Computed values

When La$_{2}$ZnHg$_{5}$Si$_{2}$ (lanthanum zinc mercury silicide) in Amm2 is calculated with AM05, the density of states within about 0.4 eV of the Fermi level is 0.340 states/eV per atom. When WZrMo$_{2}$S$_{8}$ (tungsten zirconium molybdenum sulfide) in P$\bar{6}$m2 is calculated with rev-vdW-DF2, the density of states within about 0.4 eV of the Fermi level is 0.136 states/eV per atom. We ran DFT (PBEsol) on Al1 Ga3 N2 Sb2 in Cmm2 and found that its density of states within about 0.4 eV of the Fermi level is 0.287 states/eV per atom and its highest zone-centre vibration of the computed cell is 681.5 cm⁻¹. When TaWMo$_{2}$S$_{8}$ (tantalum tungsten molybdenum sulfide) in P3m1 is calculated with SCAN+rVV10, the density of states within about 0.4 eV of the Fermi level is 0.178 states/eV per atom.